PBE run on Pt2Si3 (P63/mmc), (11-20) surface, 5.9 Å film finished: electron work function = 4.87 eV
PBEsol run on MnP-type tungsten phosphide (0 0 1) surface, slab thickness = 6.3 Å finished: electron work function = 4.93 eV
r²SCAN+rVV10 run on monoclinic IrCoSi2 (0 0 1) surface (P21), slab thickness = 9.2 Å finished: electron work function = 4.75 eV
PBEsol run on orthorhombic CaHfSi2 (0 1 0) surface (Amm2), slab thickness = 10.0 Å finished: electron work function = 3.18 eV
PBE run on cubic CoPd (0 0 1) surface (Fd-3m), slab thickness = 5.6 Å finished: electron work function = 4.77 eV
r2SCAN run on tetragonal Fe3Co2Pt (1 1 0) surface (P4/mmm), slab thickness = 5.9 Å finished: electron work function = 4.90 eV
PBE run on tetragonal rutile vanadium dioxide (1 0 0) surface, slab thickness = 6.8 Å finished: electron work function = 5.55 eV; vs experimental value: VO2 (P21/c): work function 4.81 eV
PBE run on beta-tin nitride (0001) surface, slab thickness = 5.2 Å finished: electron work function = 5.69 eV
LDA run on tetragonal GaSb (gallium antimonide) (I-4m2), (1 0 0)-oriented surface, slab thickness = 10.9 Å finished: electron work function = 4.56 eV; vs experimental value: GaSb (F-43m): work function 4 eV (single crystal, (100) face, p-type)
PBEsol run on TaNi2 (I4/mmm), (001) surface, 11.7 Å film finished: electron work function = 5.16 eV
PBE+D3(BJ) run on NbNBr (P3m1), sheet, 2 layers (remark: doubtful) finished: electron work function = 4.64 eV
PBEsol run on HfZrSi2, (010) slab, thickness: approx. 11 Å, indexing: ordered cell finished: electron work function = 3.92 eV
rSCAN run on Fe2SSe, 2D sheet (remark: doubtful) finished: electron work function = 4.94 eV
PBE run on RuCuAl4 (P4/nmm), (100) surface, 6.2 Å film finished: electron work function = 4.32 eV
PBE run on C49-titanium disilicide (0 0 1) surface, slab thickness = 7.2 Å finished: electron work function = 4.43 eV; vs experimental value: TiSi2 (Fddd): work function 4 eV
PBE+rVV10L run on NaBi, (110) slab, t_film ≈ 12 Å, surface ∥ parent {100}_cubic, outermost Na → Cd finished: electron work function = 4.37 eV
PBE run on tetragonal La2Ni2In (1 0 1) surface (P4/mbm), slab thickness = 6.9 Å finished: electron work function = 2.96 eV
LDA run on orthorhombic TiIrO4 (1 0 0) surface (Cmmm), slab thickness = 9.5 Å finished: electron work function = 6.16 eV
PBEsol run on BiSb3Se2Te4, tin incorporated on the antimony sublattice (Sn_Sb) (site 1 of 3) in a sheet, 1-in-6 replacement finished: electron work function = 4.87 eV
LDA run on monoclinic Ni3In2Sb2 (0 1 0) surface (Cm), slab thickness = 6.1 Å finished: electron work function = 4.67 eV
LDA run on rhombohedral bismuth (11-20) surface (R-3m), slab thickness = 11.5 Å finished: electron work function = 4.33 eV; vs experimental value: Bi (rhombohedral, R-3m): work function 4.34 eV
r2SCAN run on CaAg (Cmcm), (010) surface, 5.7 Å film finished: electron work function = 2.67 eV
LDA run on orthorhombic ZrTiN (1 0 0) surface (Pmn21), slab thickness = 6.3 Å finished: electron work function = 3.34 eV
PBE run on MoTe2 (molybdenum ditelluride), bismuth incorporated on the molybdenum sublattice (Bi_Mo) in a sheet, 25% Bi substitution (remark: doubtful) finished: electron work function = 4.53 eV